Computed values

crystal; system; method; remark; result
Si2Cl6* dissociation to 2 SiCl3* on NiSi2(111) (Si-terminated) with a preadsorbed CH2CHCH2 coverage of 5.2 nm⁻²; slab area 1.15 × 10⁻¹⁴ cm² per cell; harmonic transition-state theory on RPBE//rev-vdW-DF2; "the surface itself rearranges; the layer has a lower arrangement that the search missed; the barrier may be too high, as the path starts above the reactants' lowest state; the layer rearranges into a higher form than its reference, and a lower one may exist; the search may have missed a lower arrangement of the layer; the barrier may be too low, as DFT didn't follow the whole path; may be too fast, as any rise to the separated fragments isn't counted; the reactant is unbound in this method, so this means little"; "log10 kf(200 °C) in s⁻¹ -78.0; log10 kf(300 °C) in s⁻¹ -62.3; log10 kf(400 °C) in s⁻¹ -51.3"
the reaction SiIOC(CH3)(CHC(CH3)(O))* → SiOC(CH3)(CHC(CH3)(O))* + I* on Ni/Si-terminated NiSi(010) (axes b < a < c); -; harmonic transition-state theory on optB88-vdW//rev-vdW-DF2; "the same calculation in rev-vdW-DF2 missed its lab check on barriers; the saddle has no imaginary mode on a rigid slab"; "log10 kf(200 °C) in s⁻¹ 5.7; log10 kf(300 °C) in s⁻¹ 7.0; log10 kf(400 °C) in s⁻¹ 7.9; base-10 logarithm of the per-site reverse rate constant in s⁻¹ at 300 °C and unit coverages 6.2"
reaction Ta(NH3)Cp(CO)* → Ta(NH3)(Cp)* + CO* on N-terminated ε-TaN(10-11); -; harmonic transition-state theory on optB88-vdW//rev-vdW-DF2; the same calculation in rev-vdW-DF2 missed its lab check on barriers; "log10 kf(200 °C) in s⁻¹ 4.8; log10 kf(300 °C) in s⁻¹ 6.2; log10 kf(400 °C) in s⁻¹ 7.1; base-10 logarithm of the per-site reverse rate constant in s⁻¹ at 300 °C and unit coverages 13.0"
the reaction Si3H8* → SiH3SiH2SiH2* + H* on Si-terminated HfSi(210) (axes b < c < a); -; harmonic transition-state theory on rev-vdW-DF2; "this method missed its lab check on barriers; an adsorbate has partly split"; "log10 kf(200 °C) in s⁻¹ 10.8; log10 kf(300 °C) in s⁻¹ 11.2; log10 kf(400 °C) in s⁻¹ 11.6; base-10 logarithm of the per-site reverse rate constant in s⁻¹ at 300 °C and unit coverages 9.3"
the reaction CoCl2* → CoCl* + Cl* on Si-terminated CoSi2(111) precovered with 9.0 Cl per nm²; 1.12 nm² cell; harmonic transition-state theory on optB88-vdW//rev-vdW-DF2; "the same calculation in rev-vdW-DF2 missed its lab check on clean surfaces' barriers; the surface itself rearranges; the layer rearranges into a higher form than its reference, and a lower one may exist; an adsorbed state may be short-lived; the saddle has no imaginary mode on a rigid slab; may include a further rebuilding of the surface; the saddle is mainly another motion than the bond's breaking"; "log10 kf(200 °C) in s⁻¹ 3.7; log10 kf(300 °C) in s⁻¹ 5.2; log10 kf(400 °C) in s⁻¹ 6.3"
reaction Al(CH3)3* → Al(CH3)2* + CH3* on Rh(111) precovered with 1.3 hfac per nm²; 1.57 nm² cell, hfac: hexafluoroacetylacetonate; harmonic transition-state theory on rev-vdW-DF2; "this method missed its lab check on clean surfaces' barriers; an adsorbed state may be short-lived; may be too fast, as any rise to the separated fragments isn't counted"; "log10 kf(200 °C) in s⁻¹ 11.2; log10 kf(300 °C) in s⁻¹ 11.5; log10 kf(400 °C) in s⁻¹ 11.7"
the reaction Ni(acac)2* → Ni(acac)* + acac* on Al/Ni-terminated NiAl(110) precovered with 21.9 Ni per nm²; 1.64 nm² cell, acac: acetylacetonate; harmonic transition-state theory on optB88-vdW//rev-vdW-DF2; "the same calculation in rev-vdW-DF2 missed its lab check on clean surfaces' barriers; the program warned about an electronic state; only an estimate, as no saddle converged; may be too fast, as any rise to the separated fragments isn't counted"; "log10 kf(200 °C) in s⁻¹ 5.8; log10 kf(300 °C) in s⁻¹ 7.3; log10 kf(400 °C) in s⁻¹ 8.4"
MoOF4* dissociation to MoOF3* + F* on F/Mo(110) with an initial coverage of 10.7 F atoms/nm²; slab area 1.12 × 10⁻¹⁴ cm² per cell; harmonic transition-state theory on RPBE//rev-vdW-DF2; "the layer rearranges into a higher form than its reference, and a lower one may exist; an adsorbed state may be short-lived; the layer has a lower arrangement that the search missed; may be too fast, as any rise to the separated fragments isn't counted"; "log10 kf(200 °C) in s⁻¹ 11.2; log10 kf(300 °C) in s⁻¹ 11.5; log10 kf(400 °C) in s⁻¹ 11.7"
Hf(NH3)I4* → Hf(NH2)I4* + H* on Hf/N-terminated HfN(100); -; harmonic transition-state theory on RPBE//rev-vdW-DF2; a much lower path may exist; "log10 kf(200 °C) in s⁻¹ -4.6; log10 kf(300 °C) in s⁻¹ -1.7; log10 kf(400 °C) in s⁻¹ 0.4; base-10 logarithm of the per-site reverse rate constant in s⁻¹ at 300 °C and unit coverages -8.0"
surface reaction Ir(acac)(CO)2* → Ir(acac)(CO)* + CO* at the Ir(100) surface; acac: acetylacetonate; harmonic transition-state theory on optB88-vdW//rev-vdW-DF2; "the same calculation in rev-vdW-DF2 missed its lab check on barriers; the barrier may be too low, as DFT didn't follow the whole path; it probably has a faster way to split"; "log10 kf(200 °C) in s⁻¹ 13.0; log10 kf(300 °C) in s⁻¹ 13.1; log10 kf(400 °C) in s⁻¹ 13.1; base-10 logarithm of the per-site reverse rate constant in s⁻¹ at 300 °C and unit coverages 6.9; log10 of the reactive sticking coefficient at 300 °C 0.0"
reaction (Cp)* → cyclo[CCHCHCHCH]* + H* on Si-terminated MnP-type RhSi(011) (axes b < a < c) precovered with 12.6 Si per nm²; slab area 1.58 × 10⁻¹⁴ cm² per cell; harmonic transition-state theory on rev-vdW-DF2; "this method missed its lab check on clean surfaces' barriers; the surface itself rearranges; the barrier may be too high, as the path starts above the reactants' lowest state; the search may have missed a lower arrangement of the layer"; "log10 kf(200 °C) in s⁻¹ 2.2; log10 kf(300 °C) in s⁻¹ 4.3; log10 kf(400 °C) in s⁻¹ 5.7; base-10 logarithm of the per-site reverse rate constant in s⁻¹ at 300 °C and unit coverages 1.6"
the reaction Al(iPr-amd)(CH3)2* → Al(iPr-amd)(CH3)* + CH3* on Al/Cu-terminated θ-CuAl2(101); iPr-amd: N,N'-diisopropylacetamidinate; harmonic transition-state theory on RPBE//rev-vdW-DF2; "an earlier saddle may be higher; no saddle was found on the path; the reactant is unbound in this method, so this means little"; "log10 kf(200 °C) in s⁻¹ 11.6; log10 kf(300 °C) in s⁻¹ 11.9; log10 kf(400 °C) in s⁻¹ 12.2"
decomposition of SiF2N(CH3)2* into SiFN(CH3)2* and F* over Si/Ti-terminated TiSi2(131) in the C54 phase (lattice constants ordered a < b < c); -; harmonic transition-state theory on RPBE//rev-vdW-DF2; -; "log10 kf(200 °C) in s⁻¹ 12.5; log10 kf(300 °C) in s⁻¹ 12.5; log10 kf(400 °C) in s⁻¹ 12.6; base-10 logarithm of the per-site reverse rate constant in s⁻¹ at 300 °C and unit coverages 7.3"
the reaction Al(CH3CH(CH2)CH3)(hfac)* → Al(CH3CH(CH2)CH3)* + hfac* on Al/Cu-terminated η2-CuAl(001) (axes b < c < a); hfac: hexafluoroacetylacetonate; harmonic transition-state theory on optB88-vdW//rev-vdW-DF2; "the same calculation in rev-vdW-DF2 missed its lab check on barriers; a lower path, on which other bonds change too, may exist; further bonds break past the saddle"; "log10 kf(200 °C) in s⁻¹ -5.2; log10 kf(300 °C) in s⁻¹ -1.8; log10 kf(400 °C) in s⁻¹ 0.6; base-10 logarithm of the per-site reverse rate constant in s⁻¹ at 300 °C and unit coverages 7.8"
the reaction Si2H6* → SiH3SiH2* + H* on Si-terminated Mo3Si(110) precovered with 3.0 CO per nm²; 1.35 nm² cell; harmonic transition-state theory on RPBE//rev-vdW-DF2; "an adsorbate has partly split; the saddle has no imaginary mode on a rigid slab"; "log10 kf(200 °C) in s⁻¹ 12.3; log10 kf(300 °C) in s⁻¹ 12.4; log10 kf(400 °C) in s⁻¹ 12.4; base-10 logarithm of the per-site reverse rate constant in s⁻¹ at 300 °C and unit coverages 9.8"
*CH3N(C)CH2CNCH → *CH3N(C)CH2CNC + *H over Co(0001); -; harmonic transition-state theory on rev-vdW-DF2; this method missed its lab check on barriers; "log10 kf(200 °C) in s⁻¹ 11.3; log10 kf(300 °C) in s⁻¹ 11.7; log10 kf(400 °C) in s⁻¹ 12.0; base-10 logarithm of the per-site reverse rate constant in s⁻¹ at 300 °C and unit coverages 8.8"